Computed values

According to GAM, Na substituting for Ta in Ba2BiTaO6 (R-3) (1 in 4) (remark: doubtful: it includes the strain energy of another functional's geometry) has a substitutional energy of 8.03 eV.

At the PBEsol+SOC level, a neutral Ca vacancy in Au7Ca (Fm-3m, No. 225) (32 atoms/cell) shows an average DOS within approximately ±0.4 eV of the Fermi level of 0.367 states/eV per atom.